When a nitrogen-on-oxygen substitution (N_O) (site 1 of 2) in FeSO4F [C2/c] (1/16 substitution) is calculated with DFT (r2SCAN) (remark: not the ground state), the average nearest-neighbor distance at the doped site is 1.567 Å and the atomic volume change ΔΩ/Ω0 is 2.346 %. We ran BEEF-vdW on Co2Zr2Sc3 (0 0 1) [C2/m] (22.3-Å-thick slab) and found that its electronic DOS in a window of about ±0.2 eV centered on the Fermi energy is 1.267 states/eV per atom. When a neutral hafnium vacancy defect (Vac_Hf) (site 1 of 2) in Hf4ScN5 [R-3m] (supercell of 30 atoms) is calculated with hybrid DFT (HSE06), the electronic DOS in a window of about ±0.4 eV centered on the Fermi energy is 0.192 states/eV per atom. We ran DFT (r2SCAN) on a cadmium-on-lead substitution (Cd_Pb) (14-fold site) in Pb3Li8 [C2/m] (1/9 substitution) and found that its unit-cell parameter a is 8.172 Å, its cell length b is 4.734 Å, its lattice constant c is 11.00 Å, its average distance from the dopant site to its 14 nearest neighbors is 3.110 Å and its atomic volume change ΔΩ/Ω0 is -0.634 %. We ran DFT (r2SCAN) on Te substituting for Cl in Cs2NaVCl6 [Fm-3m] (8.33% Te) and found that its unit-cell parameter a is 10.49 Å, its average nearest-neighbor distance at the doped site is 2.481 Å and its atomic volume change ΔΩ/Ω0 is 4.197 %. We ran hybrid DFT (HSE06) on an aluminum-on-nickel substitution (Al_Ni) in Zn3Ni2Nb [P4/mmm] (1/8 substitution) and found that its substitutional energy is 0.25 eV. We ran hybrid DFT (HSE06) on BaBS3 [P1] and found that its theoretical largest spacing between adjacent energy levels near the Fermi level is 2.741 eV and its theoretical HOMO-LUMO energy gap ΔEHL is 2.741 eV. When GaIr2TiLa (1 0 0) [I-4m2] (6.1-Å-thick slab) is calculated with DFT (r2SCAN), the workfunction is 3.75 eV. When a molybdenum-on-rhenium substitution (Mo_Re) (site 2 of 3) in Re6Cs4Se13 [C2/c] (1/12 substitution) is calculated with DFT-PBEsol, the substitutional energy is -0.26 eV. When the (10-11) surface of geikielite (MgTiO3) [R-3] (8.3 Å film) is calculated with r2SCAN+D3(BJ), the conduction band minimum below the vacuum level is 2.69 eV. When a tantalum-on-vanadium substitution (Ta_V) in CrMo2VN4 [P3m1] (1/4 substitution) is calculated with hybrid DFT (HSE06) (remark: doubtful: it includes the strain energy of another functional's geometry), the substitutional energy is -2.07 eV. We ran DFT (r2SCAN) on Pt4RhV5 (1 1 0) [P4/mmm] (5.7-Å-thick slab) and found that its theoretical E_gap is 0.00 eV.